Within r2SCAN, CsRbNb2O6 (R3m) is found to have a magnetic moment per atom of 0.00 Bohr magnetons per atom.
cubic Nd4ON3 (Pm-3m, #221) was studied in a learned potential, at 300 K with vibrations, on a structure that the potential relaxed and DFT didn't, where its V(300 K) from an ML potential including phonons equals 16.32 A^3/atom.
Within r2SCAN, orthorhombic ZnSeS2 (Ama2, #40) (remark: without LO-TO splitting) is found to have a top zone-centre optical mode of 369 cm⁻¹.
Within the Bethe-Salpeter equation (on r2SCAN's bands), monoclinic GaK2SbSe4 (C2, #5) is found to have an Eb^BSE (lowest singlet exciton) of 0.191 eV, an E(first bright exciton) − E(S1) of 0.000 meV, an offset above S1 of the lowest singlet exciton that is not optically dark of 0.000 meV, a total oscillator strength density of the lowest-lying bright exciton of 0.10 per nm³ and an oscillator strength of the first bright exciton along its strongest polarization direction of 0.3 per nm³.